crystal  symmetry  case  functional  remark  phonon-limited resistivity at 300 K [μΩ cm]  expt.
PdNiSi2 (palladium nickel silicide)  Pmn21  on the lattice of CoNiSi2  r²SCAN  -  11.0  -
Sc3AuZn3Si2 (scandium gold zinc silicide)  P-62m  -  PBEsol  -  22.8  -
Mg-Rh-Zn compound MgRhZn  Imma  -  r²SCAN  -  9.8  -
Ti2SbS  R3m  -  r²SCAN  -  30.4  -
Ti4Mo  C2/m  -  r²SCAN  doubtful  80.2  Ti0.8Mo0.2 (alloy, Im-3m): resistivity = 118 μΩ cm (298 K)
PdB3 (palladium boride)  P-6m2  -  PBEsol  -  17.1  -
Hf3InB (hafnium indium boride)  Pm-3m  -  r²SCAN  doubtful: two programs disagree under PBEsol  42.8  -
ordered Mg0.5Zn0.5Y  Fm-3m  -  PBEsol  -  84.9  -
SrCuSi (strontium copper silicide)  P63/mmc  -  r²SCAN  -  21.7  -
TaTiSi2 (tantalum titanium silicide)  Pmn21  -  PBEsol  -  30.3  -
Rh-Cu-Al compound Rh2CuAl3  P3m1  -  PBEsol  -  22.1  -
Rh-Pt compound Rh3Pt  I4/mmm  -  r²SCAN  -  6.4  -
Mo-Cu-Ga compound Mo4CuGa  I422  on the lattice of Ta4CuGa  r²SCAN  -  123.4  -
TaWZr2C4  P2/m  on the lattice of TaWV2C4  PBEsol  -  13.5  -
W2CGe  R3m  -  PBEsol  -  55.6  -
ScTe  P4/nmm  -  PBEsol  -  37.3  -